Calculated properties

r2SCAN on r2SCAN+rVV10 geometries gives a Mo atom (in C12H31MoN4, which has no bond to the surface; bonded to 4 N) of reacted Mo(NtBu)2(NMe2)2 (turned into C12H31MoN4 (with H from the slab, with no bond to the surface)) on Ru(0001) with 1 ML of H in fcc sites (coverage = 0.63/nm2) (remark: other products may be lower; a charge-transfer final state, so the main line may lie higher) a Mo Bader charge (core-hole state, incl. hole charge) of 1.74 e and a ΔN_Bader of the adsorbate (core-hole state minus ground state, overestimates charge transfer) of 0.94.

DFT (r2SCAN) predicts that an extra Mo atom in amorphous Ge2As3Se5 (charge +1, mean over cells' lowest sites) (remark: a learned potential made the glass; the guest binds to a flaw of the glass in some cells) has a Bader charge of Mo of 1.09 e and a total spin magnetic moment of 2 μB.